Calculated properties

DFT-r2SCAN gives the Bi_Si–N_i pair in diamond cubic elemental silicon in Fd-3m (in its lowest form at each charge) (remark: one charge would lose its carrier to a band) a (+1/+2) level relative to the valence band maximum of -0.09 eV, a shift per unit pressure of the (+2/+1) defect level measured from the valence band edge, ET − EV of -1 meV/GPa and a pressure dependence of the (+2/+1) level depth below EC, d(EC − ET)/dP of -16 meV/GPa.